## La1 Mg6 Sc1 in P4/mmm, #123
PBEsol results
near-Fermi-level density of states (DOS, window half-width ≈ 0.4 eV): 0.561 states/eV per atom

## rubidium (Rb) in I4/mmm, #139, (001) face, 21.3 Å thick film
MS1 results
vacuum work function: 2.04 eV
observed: Rb (Im-3m): work function 2.12 eV

## CdSiSb2 in I-42d
SevenNet-l3i5 (machine-learned potential) results
G<sub>H</sub>: 12.94 GPa
Young's modulus E in the Hill approximation: 35.15 GPa
elastic stiffness constant C<sub>11</sub>: 55.22 GPa
elastic stiffness constant C<sub>12</sub>: 35.67 GPa
elastic stiffness constant C<sub>13</sub>: 35.37 GPa
elastic stiffness constant C<sub>33</sub>: 50.33 GPa

## Sc2AsTe in P63/mmc, neutral As interstitial, 32-atom cell
BEEF-vdW results
remark: doubtful: the average over energy may be far from the value at the Fermi level itself, and can even change the other way
near-Fermi-level density of states (DOS, window half-width ≈ 0.4 eV): 0.484 states/eV per atom

## Al2 Fe3 Ga1 in P4/mmm, #123, Mn<sub>Fe</sub> (14-fold site), 1 in every 12 substituted
r²SCAN results
remark: doubtful
near-Fermi-level density of states (DOS, window half-width ≈ 0.4 eV): 0.662 states/eV per atom
total magnetic moment per cell: 14.51 μB
maximum local spin moment: 3.218 μB

## rock-salt MgSe in Fm-3m, Au substituting for Mg, 1 in 16
HSE06 results
theoretical largest energy gap near the Fermi level: 1.464 eV
theoretical energy gap between occupied and unoccupied states: 0.000 eV
observed: undoped MgSe (zinc blende, F-43m): band gap 4.05 eV (300 K)

## W2Mo3N5 in P-6m2, P substituting for N (site 1 of 3), 20% P
LDA results
near-Fermi-level density of states (DOS, window half-width ≈ 0.4 eV): 0.590 states/eV per atom

## NbV5Ni2 in P-4m2
HSE06 results
formation energy per atom: -0.08 eV/atom

## Ir1 Si3 Y1(100) slab in I4mm, #107, 4.2 Å thick film
HSE12s results
vacuum work function: 4.45 eV

## Rh4 Sc5 Sn1 in P4/mmm, #123
N12 results
near-Fermi-level density of states (DOS, window half-width ≈ 0.2 eV): 0.409 states/eV per atom

## AgSn2InTe4 in P2/m
PBEsol results
near-Fermi-level density of states (DOS, window half-width ≈ 0.4 eV): 0.369 states/eV per atom

## rhombohedral barium bismuthate in R-3, #148, As<sub>O</sub>, 1 in every 18 substituted
PBEsol results
remark: doubtful: the cells may differ in a second way, such as a distortion that only some of them made, so their differences needn't come from the stated change
ΔE<sub>sub</sub>: 1.73 eV

## N5 Sc6 in C2/m, #12
HSE06 results
near-Fermi-level density of states (DOS, window half-width ≈ 0.4 eV): 0.172 states/eV per atom

## epsilon-dititanium nitride
optB86b-vdW results
near-Fermi-level density of states (DOS, window half-width ≈ 0.4 eV): 0.523 states/eV per atom

## Cu1 Nb1 Rh2 in P4/mmm, #123, Li<sub>Cu</sub>, 1 in every 8 substituted
PBEsol results
near-Fermi-level density of states (DOS, window half-width ≈ 0.4 eV): 0.317 states/eV per atom

## Ba1 O8 Se2 Sr1 in R-3, #148, N<sub>O</sub> (4-fold site), 12.5% N substitution
HSE06 results
theoretical energy gap between occupied and unoccupied states: 2.620 eV
total magnetic moment per cell: 1 μB
maximum local spin moment: 0.579 μB

## Al1 Ga5 Te6 in Cm, #8
HSE06+D3(BJ) results
theoretical E<sub>g</sub>: 0.66 eV

## Ge1 Mg1 V1(100) slab in P4/nmm, #129, 7.6 Å thick film
r²SCAN results
near-Fermi-level density of states (DOS, window half-width ≈ 0.2 eV): 0.481 states/eV per atom

## In3 Ni1(100) slab in P4<sub>2</sub>/mnm, #136, 6.8 Å thick film
r²SCAN results
near-Fermi-level density of states (DOS, window half-width ≈ 0.2 eV): 0.708 states/eV per atom

## Fe1 Sc1 Zr2(001) slab in Pnma, #62, 8.5 Å thick film
HSE06 results
remark: doubtful: it includes the strain energy of another functional's geometry
specific surface energy: 1.66 J m⁻²

## As1 O8 V1 Y2 in I-4m2, #119
PET-OMat-S+D3(BJ) (machine-learned potential) results
elastic stiffness constant C<sub>44</sub>: 51.90 GPa
Poisson's ratio (Hill): 0.325
polycrystalline longitudinal elastic wave velocity v<sub>l</sub>: 6.719 km/s
transverse wave speed c<sub>T</sub> in a polycrystalline solid: 3.419 km/s
Debye temperature derived from elastic moduli: 480.4 K

## Be1 Cd2 Se1 Te2(010) slab in Imm2, #44, 8.5 Å thick film
PBEsol results
theoretical E<sub>g</sub>: 1.26 eV

## In1 N8 Sc6 Y1 in C2/m, #12
PBE0 results
theoretical largest energy gap near the Fermi level: 2.099 eV
theoretical energy gap between occupied and unoccupied states: 2.099 eV

## Ga1 Ir1 V6 in Pm-3, #200, neutral antisite vanadium on the Ir sublattice, 32-atom supercell, referenced to the pure elements
PBEsol results
energy of formation: 1.85 eV

## Al2 Ce1 Zn2 in I4/mmm, #139
HSE06 results
near-Fermi-level density of states (DOS, window half-width ≈ 0.2 eV): 0.232 states/eV per atom
DOS spin polarization near E<sub>F</sub>: -2.57 %
maximum local spin moment: 0.984 μB

## Mg3 N8 Ta3 Ti1 in R-3m, #166
PBEsol results
near-Fermi-level density of states (DOS, window half-width ≈ 0.4 eV): 0.164 states/eV per atom

## Ag1 Cu1 In2 Se4(100) slab in I-42m, #121, 5.9 Å thick film
r²SCAN results
EA: 4.83 eV

## Ge1 Se8 Si1 Zn4 in I-4, #82
optPBE-vdW results
remark: doubtful: it includes the strain energy of another functional's geometry
energy relative to the composition-weighted average of Zn<sub>2</sub>SiSe<sub>4</sub> and Zn<sub>2</sub>GeSe<sub>4</sub> in their I-42d forms: 1.123 meV/atom

## Hg1 La1 Pd1 Rh3 in R3m, #160
LDA (VWN) results
remark: doubtful: it includes the strain energy of another functional's geometry
energy relative to the composition-weighted average of LaPd<sub>4</sub>Hg and LaRh<sub>4</sub>Hg in their F-43m forms: 27.19 meV/atom

## C1 N4 Zr5(010) slab in Immm, #71, 4.6 Å thick film
r²SCAN results
mean NN distance: 2.206 Å
geometric slab thickness excluding atomic radii: 2.416 Å
shortest interatomic distance: 2.190 Å

## Pb1 Sn5 Te6(010) slab in C2/m, #12, 6.7 Å thick film
HSE06 results
remark: doubtful
vacuum work function: 4.57 eV

## Fe2Ni7 in P-31m, (0001) surface, 12.0 Å film
PBEsol results
specific surface energy: 2.19 J m⁻²